Calculated properties

According to HSE06 + spin-orbit coupling, holes in GaAl2N3 (space group Cc) has a maximum PF/τ at 300 K of 36 ×10¹⁰ W/(m K² s), a maximum PF/τ at 600 K of 79 ×10¹⁰ W/(m K² s) and a maximum PF/τ at 900 K of 110 ×10¹⁰ W/(m K² s). At the HSE06 + spin-orbit coupling level, conduction-band electrons in SnBa$_{3}$O (space group No. 74) shows a maximum PF/τ at 300 K of 6.2 ×10¹⁰ W/(m K² s), a maximum PF/τ at 600 K of 19 ×10¹⁰ W/(m K² s) and a maximum PF/τ at 900 K of 38 ×10¹⁰ W/(m K² s).